Calculated properties

* NaCl (Fm-3m), (111) surface, 16.2 Å slab, relaxed in the 1×1 cell, cut between atomic planes 1.62 Å apart, with Na outermost on one side and Cl on the other: r2SCAN (remark: may depend on the slab's thickness) work function Φ (on the side cut with Na outermost) 3.4 eV, work function Φ (on the side cut with Cl outermost) 8.8 eV
* I4/mmm Pt2Si(112) with one adsorbed N atom per cell, 137 Å² surface supercell: LAK + Boltzmann transport (remark: the same calculation in r2SCAN missed its lab check on pure metals) 1 - p (0 for a specular surface) 0.861, ⟨Δρ·d⟩ per surface, average over current directions, thick film 25.79 μΩ cm nm, one surface's contribution to (ρ − ρ_0)d in a thick film with current along [11-1] 20.95 μΩ cm nm, one surface's contribution to (ρ − ρ_0)d in a thick film with current along [1-10] 30.62 μΩ cm nm, diffuse-scattering cross-section of a single defect 8.2 Å², Δ(ρt)/n_d with n_d in nm⁻² (clean surface as reference) 2.45 μΩ cm nm